Simulation summary

Task: estimate the OFR2 result for Sn₃Sb₂Se₆ [#162] (remark: doubtful: it includes the strain energy of another functional's geometry).
Answer: formation energy from the elements -0.28 eV atom⁻¹

Q: What does r²SCAN+SOC give for the point defect V_Mg× (11-fold site) in Ag₄Mg₆Ba [#187] (vs. pure elements, 33 atoms/cell) (remark: doubtful: it includes the strain energy of another functional's geometry)?
A: The energy of formation is 1.26 eV.